First-principles data

Formula & Symmetry & Case & Theory & Remark & Result \\
\hline
diamond(100)-(2×1), with one H on each dimer atom, after adsorbing 15.8 O per nm² & - & reaction 1/2 O2(g) → O(surface), simulation cell with a 1.01 nm² cross-section parallel to the surface & rev-vdW-DF2//r2SCAN+rVV10 & r2SCAN+rVV10 missed its lab check on metals & mean reaction energy between zero coverage and this coverage -1.68 eV; ΔE$_{r}$ averaged over the coverage interval starting at 7.9 nm⁻² and ending at this coverage -1.50 eV \\
aqueous-phase Si–O bond scission by H$_{3}$PO$_{4}$ + H$_{3}$O⁺ in the SiO$_{2}$ model cluster Si(OSiH$_{3}$)F$_{2}$-OSiH$_{3}$ & - & associative reaction path, 1 M etchant as a preformed complex, 3 added explicit waters & PBE0-D3(BJ)/SMD//B3LYP-D4 & this method missed its lab check; in ωB97M-V/SMD it lies below a neighboring minimum, so is no barrier from that side & ΔG(separated reactants → TS2) at 25 °C (H transfer) 51.8 kJ/mol \\
dimerized Si(100)-(2×1) with one terminal Si-H bond per dimer atom & - & etch step H2O2(g) → H2O (near the surface, with no covalent bond to it) + O (on the site's neighbour Si and a further Si), with the surface's Si-Si and As-Si parted (the first reaction of H2O2 near the Si-Si back bond of (*Si)2(*SiH)SiH; doped with As; As in place of a subsurface Si, two bonds from the site), computational cell spanning 1.18 nm² in the surface plane & rev-vdW-DF2//r2SCAN+rVV10 & r2SCAN+rVV10 missed its lab check on barriers; a state is metallic, and so sensitive to the k-mesh; another bond may react more easily; for very heavy doping, and the dopant's effect is uncertain by about 0.1 eV & activation barrier relative to the adsorbed reactants 0.11 eV; transition state energy E$_{TS}$ referenced to the free reactants -0.21 eV; E$_{a}$ (reverse) 3.74 eV; E$_{a}$,overall (largest value of later-state energy minus earlier-state energy) 0.11 eV \\
dissociative ionization of gaseous SnCl$_{3}$(O$_{2}$CH) into SnCl$_{2}$(O$_{2}$CH) + Cl⁺ + 2 e⁻ by electron impact & - & - & CCSD(T)//ωB97X-D3(BJ) & not checked against measurements & thermochemical reaction threshold ΔE(0 K) 16.45 eV \\
amorphous gallium-zinc oxide (1:1 Ga:Zn) & - & O atom (bonded to 1 Ga and 2 Zn; 3.62 Å from the defect) at interstitial H (charge -1; as H on metal; nearest metals Zn at 1.7 Å, Zn at 1.8 Å, Zn at 2.3 Å, Zn at 2.4 Å and Zn at 2.7 Å) & HSE06 on r2SCAN geometries & such values missed their lab check; a learned potential made the glass; usually not the lowest form at this charge; includes a lasting rearrangement of the glass & ¹⁷O quadrupole coupling constant (C_Q) 4.95 MHz \\
AlCl₃I adsorbed on the Al/Cu-terminated (101) surface of θ-CuAl₂ & - & - & rev-vdW-DF2 & some starts fell apart, so it may be short-lived & d$_{min}$(Al–Cu), adsorbate Al to surface Cu 2.40 angstrom; minimum Al-Al bond length between adsorbate and surface 3.12 angstrom; d$_{min}$(Cl–Al), adsorbate Cl to surface Al 2.33 angstrom; d$_{min}$(I–Al), adsorbate I to surface Al 2.66 angstrom; maximum Al-Cl bond length within the adsorbate 2.51 angstrom; adsorbate Al–I bond length 2.92 angstrom \\
CH$_{3}$CH$_{2}$I* → CH$_{2}$CH$_{2}$I* + H* on Ru(0001) at a DMPD precoverage of 1.3 nm⁻² & - & 1.59 nm² cell, dmpd: 2,4-dimethylpentadienyl & RPBE//rev-vdW-DF2 & the saddle is mainly another motion than the bond's breaking; a reactant or product has no intact minimum; further bonds break past the saddle & E$_{TS}$ − E$_{IS}$, with the adsorbed reactant as initial state 0.25 eV \\
bare β-Ga2O3(010) & - & surface O atom (bonded to 2 Ga, and to Al of the adsorbate; 0.4 Å above the adsorbate-free surface's top heavy atom) beside reacted AlCl3 (split into AlCl2 (on Ga and O) and Cl (on Ga)), coverage 0.73 per nm² & HSE06 ΔSCF on r2SCAN+rVV10 geometries & its lab check passed, but had no case like this; the surface is metastable, as it has a lower form; other products may be lower & BE(O 1s) relative to E$_{vac}$ of the surface prior to adsorption (single-line experimental calibration) 537.91 eV; O 1s binding energy shift relative to the substrate peak 1.62 eV \\
amorphous indium-zinc oxide (2:1 In:Zn) & - & O atom (bonded to 3 In and 1 Zn at 1.94 to 2.30 Å), quenched sample no. 3, free of defects & LAK on r2SCAN geometries & such values missed their lab check; a learned potential made the glass; the sign means little, as η is near 1 & ¹⁷O quadrupole coupling constant (C_Q) 2.17 MHz \\
NH$_{2}$O⁻ attack on Si(OH)$_{3}$-H in water leading to Si–H cleavage & - & 3 additional explicit water molecules, 1 M etchant, associative mechanism & ωB97M-V/SMD//B3LYP-D4 & this method missed its lab check & gas-phase electronic contribution to the activation free energy at 25 °C 77.3 kJ/mol; continuum solvation correction ΔΔG_solv to the free-energy barrier at 25 °C -1.0 kJ/mol; ZPE part of the Gibbs barrier (25 °C) -12.1 kJ/mol; ΔH‡_thermal (25 °C, excl. ZPE) -1.0 kJ/mol; −TΔS‡ at 25 °C 1.9 kJ/mol \\
selenium vacancy near the interface of amorphous Al$_{2}$O$_{3}$ on monolayer WSe$_{2}$ & - & depth 1.5 Å in the WSe$_{2}$ monolayer from interface 2, 3 W neighbours & r2SCAN+rVV10 & one site in one model; shallow levels aren't counted & charge state of lowest formation energy for E$_{F}$ at the WSe$_{2}$ monolayer VBM 0.00 e; energetically most favourable defect charge with the Fermi level at the CB edge of a single WSe$_{2}$ layer -1 e \\
SiH$_{2}$I$_{2}$* dissociating to SiHI$_{2}$* + H* on Co/Si-terminated CoSi(100) at 3.2 Me-amd/nm² & - & 1.56 nm² cell, Me-amd: N,N'-dimethylacetamidinate & r2SCAN+rVV10//rev-vdW-DF2 & the same calculation in rev-vdW-DF2 missed its lab check on clean surfaces' barriers; it may split as it lands; the layer has a lower arrangement that the search missed; the barrier may be too low, as DFT didn't follow the whole path; the slab's lower magnetic state isn't used & E$_{TS}$ − E$_{IS}$, with the adsorbed reactant as initial state 0.30 eV \\
vapor-phase ligand metathesis of CrO$_{2}$Cl$_{2}$ with AlH(CH$_{3}$)$_{2}$ giving CrH(O)$_{2}$Cl and Al(CH$_{3}$)$_{2}$Cl & - & - & ωB97M-V//ωB97X-D3(BJ) & not checked against measurements; a species has a lower, rearranged form & reaction enthalpy ΔH$_{r}$ (298 K) -99.0 kJ/mol; reaction free energy ΔG at 100 °C and 1 bar -103.2 kJ/mol; reaction free energy ΔG at 200 °C and 1 bar -104.3 kJ/mol; reaction free energy ΔG at 300 °C and 1 bar -105.3 kJ/mol; reaction free energy ΔG at 400 °C and 1 bar -106.2 kJ/mol \\
corundum (Al$_{2}$O$_{3}$) & - & Ir-on-Al substitution (IrAl), spin-1 center in the +2 charge state, symmetry close to C1 & r2SCAN on HSE06 geometries & - & total net spin on aluminum atoms 0.03 electrons; total net spin on iridium atoms 1.13 electrons; total net spin on oxygen atoms 0.83 electrons \\
Ge(100)-(2×1), with one Br on each dimer atom & - & etch step (*Ge)GeBr3 + F(g) → *Ge• + GeBr3F(g) (F• breaking the last Ge-Ge back bond; once the site has reacted with 2 Br2), 1.28 nm² cell & transition-state theory on HSE06-D3(BJ)//r2SCAN+rVV10 & this method missed its lab check on barriers; includes the strain of a crowded layer; semilocal DFT tends to lower or remove radicals' barriers & base-10 logarithm of the forward rate constant in s⁻¹ at 25 °C, with the adsorbed state as the initial state 10.3; base-10 logarithm of the forward rate constant in s⁻¹ at 250 °C, with the adsorbed state as the initial state 11.1; base-10 logarithm of the forward rate constant in s⁻¹ at 600 °C, with the adsorbed state as the initial state 11.6 \\
F on O's site in amorphous InGaZnO4 (cooled at 270 K/ps) & - & at an O site originally bonded to Ga at 1.82 Å, In at 2.13 Å, In at 2.18 Å & HISS & a learned potential made the glass; not checked against measurements; one site in one model & Fermi level, counted upwards from the conduction band minimum, at which the ion takes two electrons and parts into a neutral O vacancy and a distant ion (charge +1) 0.19 eV \\
Ge–Ge bond breaking in Ge(GeH$_{3}$)$_{3}$–GeH$_{3}$ by hydrolysis under acid (H$_{3}$O⁺) in aqueous medium, a molecular model of germanium & - & 3 more waters included explicitly, 1 mol dm⁻³ etchant, proceeds directly with no adduct & LC-ωPBE-D3(BJ)/SMD//B3LYP-D4 & this method missed its lab check; ωB97M-V's barriers for Ge and SiGe are far above those from measured etch rates & effective activation Gibbs energy at 25 °C (maximum rise above the lowest preceding minimum, reactants included) 195.8 kJ/mol; log10 of the Eyring rate constant per bond (s⁻¹) at 25 °C and 1 M etchant -21.5 \\
amorphous In-Ga oxide (In:Ga = 3:1) & - & O atom (bonded to 4 In; 3.75 Å from the defect) at an O vacancy (charge +2; the missing O was bonded to 3 In; nearest metals In at 2.2 Å, In at 2.3 Å, In at 2.4 Å, Ga at 3.6 Å and Ga at 3.8 Å) & HSE06 on r2SCAN geometries & such values missed their lab check; a learned potential made the glass; includes a lasting rearrangement of the glass & ¹⁷O quadrupole coupling constant (C_Q) 2.69 MHz \\
gaseous WO2H(OiPr) & - & name: hydrido(isopropoxo)dioxotungsten & binary-encounter-Bethe (BEB) theory on G0W0 levels//ωB97X-D3(BJ) & not checked against measurements & peak electron-impact total ionization cross section (TICS) 17.7 Å²; peak position of the electron-impact ionization cross section 84 eV \\
amorphous In-Ga-Zn-O (In:Ga:Zn = 5:1:6) & - & Zn atom (bonded to 4 O; 3.40 Å from the defect) at an O vacancy holding one H (charge -1; as H on metal; the missing O was bonded to 3 In and 1 Ga; nearest metals In at 2.2 Å, In at 2.6 Å, Ga at 2.7 Å, In at 2.8 Å and In at 3.3 Å) & LAK on r2SCAN geometries & such values missed their lab check; a learned potential made the glass; it may ionize in a larger cell; metals trap two of the electrons, and in HSE06 such forms are almost never as stable as charge +1 & ⁶⁷Zn quadrupole coupling constant (C_Q) -23.0 MHz \\
amorphous indium-gallium oxide (1:2 In:Ga) & - & Ga atom (neighbours O at 1.84, 1.88, 1.95 and 1.97 Å; H at 1.80 Å; nearest metal Ga at 2.76 Å; 1.8 Å from the defect) at interstitial H (charge -1; as H on metal; nearest metals Ga at 1.8 Å, In at 2.0 Å, In at 2.1 Å, Ga at 3.0 Å and Ga at 3.6 Å) & HSE06 on r2SCAN geometries & such values missed their lab check; a learned potential made the glass; usually not the lowest form at this charge & ⁷¹Ga C_Q -19.1 MHz; η$_{Q}$ 0.38 \\
cubic La2O3 & Ia-3 & interstitial N, with the pure elements as reservoirs & r2SCAN with HSE06 band edges & a lower state may be missing; not checked against measurements & E$_{form}$ (E$_{F}$ at midgap) 3.22 eV; most stable charge state with the Fermi level at midgap 0.00 e \\
(101) surface of α-cristobalite SiO$_{2}$ with a single-silanol density of 4.9 nm⁻² & - & O atom (in Cl2HO3Si; bonded to 2 O) of the adsorbed product of the step O-SiHCl2* + O3 → O-SiCl2(OOOH)* (earlier: SiHCl3 binds at O-H and loses Cl as HCl), adsorbate coverage of 0.61 per nm² & r2SCAN on r2SCAN+rVV10 geometries & the product may have lower forms; less sure, as electrons probably drifted into a level that the hole pulls down & q$_{Bader}$(O) with the core hole (hole charge included) 0.05 e; Bader electron gain ΔN of the adsorbate in response to core ionization (overestimates the transferred charge) 0.10 \\
ZnTe & - & Zn vacancy (VZn), spin magnetic moments of 1 and 0 μB in charge states -1 and -2, respectively & DD-r2SCAN & such values missed their lab check & E$_{em}$ for electron capture at q = -1 (vertical, if radiative) 1.78 eV; vertical photoionisation energy for hole release from charge state -1 0.71 eV \\
4H-SiC & - & complex of an As-on-Si substitution and a vanadium-on-Si substitution, hk configuration on Si sites, total magnetic moment 1 μ_B for q = +1 and 2 μ_B for q = 0 & DFT-HSE06 & - & (+/0) donor level above the valence band 1.53 eV; (+/0) donor level below the conduction band 1.61 eV \\
amorphous gallium-zinc oxide (2:1 Ga:Zn) & - & Ga atom (bonded to 4 O at 1.82 to 1.91 Å), quenched sample no. 3, free of defects & r2SCAN with semicore states & such values missed their lab check; a learned potential made the glass & ⁷¹Ga C_Q 26.0 MHz \\
amorphous In-Zn oxide (In:Zn = 5:1) & - & In atom (bonded to 5 O; to 6 O without the defect; 2.47 Å from the defect) at an O vacancy with one H 2.8 Å away (charge -1; as H on metal; the missing O was bonded to 2 In and 1 Zn; the metals nearest to the vacant site are In at 1.8 Å, Zn at 1.9 Å, In at 2.5 Å, Zn at 2.7 Å and In at 3.6 Å) & DFT-r2SCAN & not checked against measurements; a learned potential made the glass; it may ionize in a larger cell; metals trap two of the electrons, and in HSE06 such forms are almost never as stable as charge +1; without the cell's charged background, about 0.2 eV higher per unit of positive charge; with the core hole its sign may differ & initial-state contribution to the In 1s binding energy shift from the average over In atoms in the defect-free film 0.18 eV; initial-state ΔBE(In 1s) vs. the same atom without the defect 0.64 eV \\
reaction of adsorbed Si$_{2}$H$_{6}$ with adsorbed fluorine to form adsorbed SiH$_{3}$SiH$_{2}$ and adsorbed HF on Mo/Si-terminated tetragonal MoSi$_{2}$(110) & - & - & r2SCAN+rVV10//rev-vdW-DF2 & the same calculation in rev-vdW-DF2 missed its lab check; an adsorbate has partly split & activation barrier from reactants adsorbed at infinite separation 1.09 eV \\
amorphous InGaZnO$_{4}$ capped with amorphous SiO$_{2}$ & - & Ga atom (bonded to 4 O at 1.81 to 1.89 Å; 1.8 Å from the defect's centre; 4.4 Å into the amorphous InGaZnO4 from the interface) at a Ga vacancy with added 3 H (charge 0; 3.0 Å into the amorphous InGaZnO4 from the interface) in a stack & DFT-HSE06 & one small model of the interface; includes a wider rearrangement of the stack; an unsure alignment; atoms move off their sites & q$_{IAO}$(Ga) in the ground state 1.12 e \\
interstitial O near the interface of Al2SiO5 on GaN(0001) & - & 3.1 Å into the amorphous Al2SiO5 from interface 2, the N face, (000-1), of GaN against Al2SiO5, bonded to 1 Al + 1 O at charge +1, bonded to 1 Al + 1 Si at charge -2 & HISS & one site in one model; the defect moves or rebonds away from this site; the same calculation in HSE06 missed its lab check & effective electron correlation energy, U_eff, of the defect in charge state 0 1.76 eV \\
F-43m AlP host with tellurium incorporated at 1.56% of the phosphorus lattice positions (3.8×10²⁰ cm⁻³) & - & periodic neutral impurities, r2SCAN lattice of the undoped host, spin-orbit coupling neglected & LAK on r2SCAN geometries & not checked against measurements & doping-induced energy shift of the bottom level of the split CB edge manifold -0.117 eV; spectral weight of the lowest sublevel of the split CBM 33 %; energy of the second-lowest split conduction-band-edge level in the doped crystal relative to the undoped edge 0.005 eV; spectral weight carried by the second-lowest level arising from the conduction-band-edge splitting 67 % \\
GaAs & - & Ir-on-Ga substitution (IrGa), spin magnetic moments of 2 and 3 μB in charge states 0 and -1, respectively & DD-r2SCAN & the spin is unsure; such values missed their lab check & Franck–Condon relaxation energy in charge state 0 after a vertical transition from charge state -1 0.13 eV; Huang–Rhys factor on the q = 0 potential energy surface, starting from the q = -1 structure 8.7; effective phonon energy ħΩ in charge state 0, along the 0/-1 configuration coordinate 14 meV; Franck–Condon relaxation energy in charge state -1 after a vertical transition from charge state 0 0.14 eV; Huang–Rhys factor on the q = -1 potential energy surface, starting from the q = 0 structure 8.9; effective phonon energy ħΩ in charge state -1, along the 0/-1 configuration coordinate 14 meV \\